Simulation summary

Formula & System & Functional & Remark & Shortest Hf–O bond [Å] & Largest bond length d(Hf–O) [Å] & Shortest Hf–F bond [Å] & Largest bond length d(Hf–F) [Å] \\
\hline
monoclinic HfO$_2$ (-111) surface after fluorination (18.3 × 10¹⁴ F atoms/cm²) & surface Hf atom (bonded to 4 O and 4 F; 2.4 Å below the adsorbate-free surface's top heavy atom; one of 3 alike) beside intact adsorbed SiMe3(NMe2), surface coverage 0.76 nm⁻² & r2SCAN+rVV10 & the surface is metastable, as it has a lower form; a bond of the surface opens & 2.03 & 2.17 & 2.07 & 2.27 \\